Simulation summary

Task: estimate the r2SCAN shifted to the HSE06 gap result for rhombohedral MgInGaO₄ (R3m).
Answer: index of refraction at 589 nm for light polarized perpendicular to the c-axis 1.90 and refractive index for 589 nm light polarised parallel to the c-axis 1.87

Q: What does r2SCAN shifted to the HSE06 gap give for monoclinic KAg₂InF₆ (P2₁/c)?
A: The refractive index (589 nm, nearly ⊥ ab plane) is 1.56, the index of refraction along b at a wavelength of 589 nm is 1.57 and the refractive index at 589 nm in a direction 5° from the a axis is 1.57.

Q: What does r2SCAN shifted to the HSE06 gap give for Ba3P4O13 (P1)?
A: The refractive index at 589 nm at 34° to the c axis is 1.63, the refractive index at 589 nm in a direction 27° from the a axis is 1.64 and the RI at 589 nm (vibration direction 45° from b) is 1.64.

Q: What does r2SCAN shifted to the HSE06 gap + SOC give for orthorhombic Bi₂S₂ICl (Pmm2)?
A: The refractive index for 589 nm light polarised parallel to the a-axis is 3.88, the index of refraction along b at a wavelength of 589 nm is 4.87 and the refractive index for 589 nm light polarised parallel to the c-axis is 3.39.

Task: estimate the r2SCAN shifted to the HSE06 gap result for rhombohedral K₂GePoO₆ (R3).
Answer: index of refraction at 589 nm for light polarized perpendicular to the c-axis 2.04 and refractive index for 589 nm light polarised parallel to the c-axis 1.87

Task: estimate the r2SCAN shifted to the HSE06 gap result for monoclinic Y₂SnF₈ (C2/m).
Answer: refractive index at 589 nm in a direction 41° from the a axis 1.72, refractive index at 589 nm at 21° to the c axis 1.73 and index of refraction along b at a wavelength of 589 nm 1.75

Task: estimate the r2SCAN shifted to the HSE06 gap + SOC result for Rb3(B12H12)At (R-3m).
Answer: index of refraction at 589 nm for light polarized perpendicular to the c-axis 1.83 and refractive index for 589 nm light polarised parallel to the c-axis 1.82

Task: estimate the r2SCAN+U shifted to the HSE06 gap result for monoclinic Tl₂Ni₂TeO₆ (C2/m).
Answer: n(589 nm, E ⊥ ab) 2.42, index of refraction along b at a wavelength of 589 nm 2.50 and refractive index for 589 nm light polarised parallel to the a-axis 2.65

Q: What does r2SCAN shifted to the HSE06 gap give for Na6CuF12 (R-3)?
A: The index of refraction at 589 nm for light polarized perpendicular to the c-axis is 1.55 and the refractive index for 589 nm light polarised parallel to the c-axis is 1.53.

Q: What does r2SCAN shifted to the HSE06 gap give for monoclinic Li₂MnHfS₄ (P2/m)?
A: The refractive index (589 nm, nearly ⊥ ab plane) is 2.56, the index of refraction along b at a wavelength of 589 nm is 2.86 and the refractive index at 589 nm in a direction 7° from the a axis is 2.99.

Task: estimate the r2SCAN+rVV10 shifted to the HSE06 gap result for tetragonal K₂RaSnPo₄ (I-42m).
Answer: index of refraction at 589 nm for light polarized perpendicular to the c-axis 4.48 and refractive index for 589 nm light polarised parallel to the c-axis 3.85

Task: estimate the r2SCAN shifted to the HSE06 gap result for monoclinic K₂Te₄O₉ (P2₁/c).
Answer: refractive index at 589 nm at 47° to the c axis 1.92, refractive index at 589 nm in a direction 30° from the a axis 2.03 and index of refraction along b at a wavelength of 589 nm 2.11

Task: estimate the r2SCAN+U shifted to the HSE06 gap result for PbUF6 (Cmme).
Answer: refractive index for 589 nm light polarised parallel to the a-axis 1.67, index of refraction along b at a wavelength of 589 nm 1.68 and refractive index for 589 nm light polarised parallel to the c-axis 1.67

Task: estimate the r2SCAN shifted to the HSE06 gap result for monoclinic NaLiSiAs₂ (C2/m).
Answer: index of refraction for 589 nm light polarized perpendicular to the bc-plane 3.07, index of refraction along b at a wavelength of 589 nm 3.12 and refractive index for 589 nm light polarised parallel to the c-axis 3.31

Q: What does r2SCAN+rVV10 shifted to the HSE06 gap give for rhombohedral Tl₂YGaCl₆ (R-3)?
A: The index of refraction at 589 nm for light polarized perpendicular to the c-axis is 2.02 and the refractive index for 589 nm light polarised parallel to the c-axis is 1.98.

Task: estimate the r2SCAN+U shifted to the HSE06 gap result for monoclinic CrP₂O₇ (P2₁/c).
Answer: refractive index at 589 nm in a direction 30° from the a axis 2.08, index of refraction along b at a wavelength of 589 nm 2.37 and refractive index at 589 nm at 50° to the c axis 2.79

Task: estimate the r2SCAN shifted to the HSE06 gap result for Li2SrSe2 (P-3m1).
Answer: index of refraction at 589 nm for light polarized perpendicular to the c-axis 2.21 and refractive index for 589 nm light polarised parallel to the c-axis 2.22

Q: What does r2SCAN+rVV10 shifted to the HSE06 gap give for CsLiNd2Se4 (Cmcm)?
A: The refractive index for 589 nm light polarised parallel to the a-axis is 2.62, the index of refraction along b at a wavelength of 589 nm is 2.53 and the refractive index for 589 nm light polarised parallel to the c-axis is 2.57.

Task: estimate the r2SCAN+rVV10 shifted to the HSE06 gap result for monoclinic RbAuS₃ (C2/c).
Answer: index of refraction along b at a wavelength of 589 nm 2.26, refractive index at 589 nm at 6° to the c axis 2.32 and n (λ = 589 nm, E nearly ⊥ bc) 2.72

Task: estimate the r2SCAN+rVV10 shifted to the HSE06 gap result for monoclinic magnesium formate dihydrate (C₂H₆MgO₆) (P2₁/c).
Answer: index of refraction along b at a wavelength of 589 nm 1.50, refractive index at 589 nm at 42° to the c axis 1.50 and refractive index at 589 nm in a direction 34° from the a axis 1.57

Task: estimate the r2SCAN+U shifted to the HSE06 gap result for monoclinic YMnTeO₆ (C2/c).
Answer: refractive index at 589 nm at 29° to the c axis 1.88, refractive index at 589 nm in a direction 30° from the a axis 1.98 and index of refraction along b at a wavelength of 589 nm 2.05

Q: What does r2SCAN+rVV10 shifted to the HSE06 gap give for monoclinic C₆H₂₂Cl₇N₄Rh (C2/c)?
A: The refractive index at 589 nm in a direction 8° from the a axis is 1.77, the index of refraction along b at a wavelength of 589 nm is 1.77 and the refractive index (589 nm, nearly ⊥ ab plane) is 1.79.

Task: estimate the r2SCAN+U+rVV10 shifted to the HSE06 gap result for monoclinic CsKFe₂Cl₈ (C2/m).
Answer: refractive index for 589 nm light polarised parallel to the a-axis 1.72, index of refraction along b at a wavelength of 589 nm 1.74 and n(589 nm, E ⊥ ab) 1.76

Task: estimate the r2SCAN shifted to the HSE06 gap result for hexagonal Ca₆FeN₅ (P6₃/mcm).
Answer: index of refraction at 589 nm for light polarized perpendicular to the c-axis 2.06 and refractive index for 589 nm light polarised parallel to the c-axis 2.38

Task: estimate the r2SCAN shifted to the HSE06 gap result for NaTlCeF6 (P-31c).
Answer: index of refraction at 589 nm for light polarized perpendicular to the c-axis 1.60 and refractive index for 589 nm light polarised parallel to the c-axis 1.58

Task: estimate the r2SCAN shifted to the HSE06 gap result for rhombohedral K₃In₃RuO₈ (R-3m).
Answer: index of refraction at 589 nm for light polarized perpendicular to the c-axis 1.73 and refractive index for 589 nm light polarised parallel to the c-axis 1.81

Task: estimate the r2SCAN shifted to the HSE06 gap result for LiAgRuCl6 (P-31c).
Answer: index of refraction at 589 nm for light polarized perpendicular to the c-axis 2.14 and refractive index for 589 nm light polarised parallel to the c-axis 3.37

Q: What does r2SCAN shifted to the HSE06 gap give for armstrongite (CaZrSi₆O₁₅·2H₂O)?
A: The refractive index at 589 nm at 13° to the c axis is 1.54, the index of refraction along b at a wavelength of 589 nm is 1.56 and the refractive index at 589 nm in a direction 32° from the a axis is 1.57.

Task: estimate the r2SCAN shifted to the HSE06 gap result for Tl2Mn2TiSe4 (C2/m).
Answer: index of refraction along b at a wavelength of 589 nm 3.21, refractive index at 589 nm at 7° to the c axis 3.58 and n (λ = 589 nm, E nearly ⊥ bc) 3.87

Task: estimate the r2SCAN shifted to the HSE06 gap + SOC result for monoclinic Rb₂Sc₂HfTe₆ (C2/m).
Answer: n(589 nm, E ⊥ ab) 2.86, index of refraction along b at a wavelength of 589 nm 3.81 and refractive index for 589 nm light polarised parallel to the a-axis 3.87

Task: estimate the r2SCAN+rVV10 shifted to the HSE06 gap result for monoclinic Ba₂CeAg₂S₅ (C2/m).
Answer: refractive index at 589 nm in a direction 19° from the a axis 2.67, index of refraction along b at a wavelength of 589 nm 2.75 and refractive index at 589 nm at 47° to the c axis 2.95

Task: estimate the r2SCAN shifted to the HSE06 gap result for orthorhombic Eu₃CmV₄O₁₆ (C222).
Answer: refractive index for 589 nm light polarised parallel to the a-axis 2.16, index of refraction along b at a wavelength of 589 nm 2.00 and refractive index for 589 nm light polarised parallel to the c-axis 2.00